Calculated properties

At the DFT-r2SCAN level, V_Ti⁰ in Ba₃NbTi₂O₉ [P3̄m1] (30-atom supercell, elemental reference states) shows a formation enthalpy of 10.61 eV.
At the DFT-HSE06 level, a neutral Ga vacancy (site 3 of 4) in HgGa4As4S [Cm] (30-atom cell, from the pure elements) (remark: doubtful: it includes the strain energy of another functional's geometry) shows a formation enthalpy of 4.41 eV.
At the DFT-r2SCAN level, V_Pd⁰ (next to 4 Cu, 2 Hf and 6 Pd) in HfPd₅Cu₂ [C2/m] (32-atom supercell, elemental reference states) shows a formation enthalpy of 1.94 eV.
At the r2SCAN+SOC level, Ta_Ti⁰ (site 3 of 3) in Ti₃Ta₄SiC₄ [P3m1] (48-atom supercell, elemental reference states) (remark: doubtful: it includes the strain energy of another functional's geometry) shows a formation enthalpy of 0.71 eV.
At the optB88-vdW level, Alᵢ⁰ in SrPtCuAl₅ [Imm2] (32-atom supercell, elemental reference states) (remark: doubtful: it includes the strain energy of another functional's geometry) shows a formation enthalpy of 2.18 eV.
According to rMS-RPBEl, Nᵢ⁰ in Y₅Si₃ [I4/mcm] (32-atom supercell, Y-rich conditions) (remark: doubtful: it includes the strain energy of another functional's geometry) has a formation enthalpy of -2.52 eV.
At the SevenNet-l3i5 (machine-learned potential) level, Sn_Mo⁰ in MoSn₅ [I4/mcm] (24-atom supercell, Mo-rich conditions) shows a formation enthalpy of 1.35 eV.
According to r2SCAN+SOC, Ir_Ti⁰ in Ti₂Ir₆B [P4/mmm] (36-atom supercell, elemental reference states) (remark: doubtful: it includes the strain energy of another functional's geometry) has a formation enthalpy of 4.83 eV.
According to optB88-vdW, a neutral Hf-on-Ir antisite in HfIrAl5 [P4/mmm] (56-atom cell, from the pure elements) (remark: doubtful: it includes the strain energy of another functional's geometry) has a formation enthalpy of 4.76 eV.
According to DFT (LDA), a neutral H interstitial in MgZn6O7 [Cm] (28-atom cell, from the pure elements) (remark: doubtful: it includes the strain energy of another functional's geometry) has a formation enthalpy of 0.93 eV.
At the r2SCAN+D3(BJ)-ATM level, a neutral N interstitial in TiAgAl2 [I-4m2] (36-atom cell, from the pure elements) shows a formation enthalpy of -1.81 eV.
At the MACE-MPA-0 (machine-learned potential) level, a neutral Ge vacancy in V6AlGe [Pm-3] (32-atom cell, from the pure elements) shows a formation enthalpy of 4.09 eV.
According to DFT-r2SCAN, V_Pd⁰ (5-fold site) in Y₂Pd₃CuGa₄ [P4̄m2] (30-atom supercell, elemental reference states) has a formation enthalpy of 1.68 eV.
At the DFT-r2SCAN level, Liᵢ⁰ in AgBiW₂O₈ [I4̄] (24-atom supercell, elemental reference states) shows a formation enthalpy of -0.54 eV.
At the DFT-HSE06 level, a neutral Pd-on-Mg antisite in Mg2Pd5Au5 [C2/m] (36-atom cell, from the pure elements) (remark: doubtful: it includes the strain energy of another functional's geometry) shows a formation enthalpy of 1.77 eV.
At the DFT-HSE06 level, Pdᵢ⁰ in SrPd₃Au₂ [P6/mmm] (36-atom supercell, elemental reference states) (remark: doubtful: it includes the strain energy of another functional's geometry) shows a formation enthalpy of 0.35 eV.